Simulation summary

compound  symmetry  system  measured  method  remark  result
B20 CoSi(001) surface  P2₁3  t_film = 6.6 Å  CoSi (P213): work function = 4.87 eV (polycrystal)  LDA  -  E_vac − EF 4.78 eV
2H-WTe₂  P6₃/mmc  2D slab, 1L nanosheet  -  MS2  -  IP 4.81 eV
SnGe  P3m1  neutral missing Ge atom (v_Ge) (site 3 of 4), Ge-rich limit, 32-atom supercell  -  LDA  -  formation enthalpy 1.50 eV
CaRh₂O₄  Fd-3m  -  -  PBE  -  G_VRH 32.13 GPa; VRH Young's modulus 90.27 GPa; elastic modulus C11 174.4 GPa; elastic modulus C12 149.6 GPa; elastic modulus C44 59.49 GPa; maximum phonon frequency at Γ (simulation cell) 592.5 cm⁻¹
Mg₂Cd₃HgTe₆  C2  -  -  LAK  doubtful: it includes the strain energy of another functional's geometry  enthalpy of mixing ΔH_mix from the I-4m2 end members MgHg₂Te₃ and MgCd₂Te₃ 1.311 meV per atom
Zn₆S₅Se  P3m1  Cd on the Zn site (Cd_Zn) (site 5 of 6), 1/18 substitution  -  PBEsol  -  a 3.837 Å; cell length c 18.84 Å; average distance from the dopant site to its 4 nearest neighbors 2.521 Å; ΔV_atom/V_atom 1.589 %
TaNbC₂  R-3m  neutral missing Nb atom (v_Nb), 32-atom cell, chemical potentials of the pure elements  -  PBE  -  formation enthalpy 4.59 eV
Mo₂SeTe₃  P3m1  P on the Se site (P_Se), 1/4 substitution  -  LDA  doubtful: it includes the strain energy of another functional's geometry  substitution energy E_sub 0.88 eV
ZrTaC₂  R-3m  -  -  r2SCAN  -  a 3.232 Å; cell length c 15.93 Å
Bi₂Te₃  R-3m  -  smallest direct gap = 0.18 eV  HSE06  -  calculated Eg^dir 0.553 eV
LiAg2  P-3m1  -  -  RPBE  -  density of states N(E) averaged over approximately EF ± 0.2 eV 0.299 states/eV per atom; average electron speed at the Fermi level 10.86 10⁵ m/s
tetra-auricupride (AuCu)  -  (110) facet, t_film = 12.0 Å  -  PBEsol  -  density of states N(E) averaged over approximately EF ± 0.2 eV 0.316 states/eV per atom
HgSnNP(11-20) surface  P3m1  t_film = 5.9 Å  -  PBE  -  mean NN distance 2.182 Å; distance between the top and bottom atomic planes of the slab 4.515 Å; minimum distance between any two atoms 1.969 Å
CsTlClI(110) surface  P4mm  t_film = 6.8 Å  -  r2SCAN  -  calculated Eg^dir 3.788 eV
HfZrN₂  Pmma  Cl on the N site (Cl_N) (next to 4 Hf and 2 Zr), 1/16 substitution  -  PBEsol  -  a 5.487 Å; b-axis length 3.165 Å; cell length c 5.487 Å; average distance from the dopant site to its 6 nearest neighbors 2.446 Å; ΔV_atom/V_atom 2.842 %
Ca3MgCdO5  Imm2  -  -  PBE  doubtful: it includes the strain energy of another functional's geometry  enthalpy of mixing ΔH_mix from the Immm end members Mg₄CdO₅ and Ca₄CdO₅ 38.62 meV per atom
TaMoS4  P-6m2  Nb substituting for Mo, under -1.2% of biaxial strain in the (0001) plane, 1 in 4  -  PBE  doubtful  density of states N(E) averaged over approximately EF ± 0.4 eV 0.456 states/eV per atom
hcp Pt(11-20) surface  P6₃/mmc  t_film = 5.5 Å  Pt (Fm-3m): mean surface energy = 2.28 J/m² (solid at melting point)  PBE  -  surface energy γ 1.79 J/m²
ZnN2O6  Pa-3  Mg substituting for Zn, 1 in 4  -  HSE06@PBE  -  calculated max. energy gap near EF 5.506 eV; calculated gap between the highest occupied and lowest unoccupied levels 5.506 eV
Si(111) surface  -  hydrogen-terminated film, 12.6 Å thick  bulk Si (cubic, Fd-3m): band gap = 1.12 eV (298 K)  HSE06  -  calculated bandgap energy 1.62 eV
Pt₃Se₅S  R3  2D slab, 3L  -  LDA  doubtful  density of states N(E) averaged over approximately EF ± 0.2 eV 0.168 states/eV per atom
Ti2CN  P-3m1  -  -  PBE  -  volume per atom 9.9 Å³ per atom
IrCoSi2  P21  (001) surface, 4.6 Å film  -  revPBE  doubtful: the k-mesh, or the interpolation on it, may be too coarse  E_vac − EF 4.51 eV
M'-YTaO4  P2/c  neutral Ta vacancy, 24-atom cell  -  vdW-DF-C09  -  net μ_spin per cell 5 μ_B; largest atomic spin magnetic moment 1.038 μ_B
WSTe  R3m  2D slab, 1L nanosheet  -  HSE06  doubtful  IP 6.13 eV
MoPtNi(100) surface  Imm2  t_film = 5.4 Å  -  PBE  doubtful: it includes the strain energy of another functional's geometry  surface energy γ 2.49 J/m²
Si₂GeSn(11-20) surface  R3m  hydrogen-terminated film, 6.2 Å thick  -  PBEsol  doubtful: it includes the strain energy of another functional's geometry  surface energy referenced to the bulk and molecular H₂ 0.173 J/m²
Si₂CGe  R3m  -  -  PBEsol+D3(BJ)  -  calculated bandgap energy 0.00 eV
FeCo₂Ni₂(100) surface  C2/m  t_film = 14.2 Å  -  RPBE  -  density of states N(E) averaged over approximately EF ± 0.2 eV 1.125 states/eV per atom; spin polarization near EF -72.26 %; largest atomic spin magnetic moment 2.682 μ_B
rock-salt LuSe(110) surface  Fm-3m  t_film = 5.9 Å  -  PBEsol  -  surface energy γ 0.96 J/m²
Cd₄SSeTe₂(11-20) surface  R3m  t_film = 6.6 Å  -  PBEsol  -  surface energy γ 0.29 J/m²
Ga3PAsSb  Imm2  Pb substituting for Ga (next to 2 P and 2 Sb), 16.7% Pb  -  PBEsol  -  a 4.077 Å; b-axis length 4.249 Å; cell length c 17.43 Å; average distance from the dopant site to its 4 nearest neighbors 2.787 Å; ΔV_atom/V_atom 6.612 %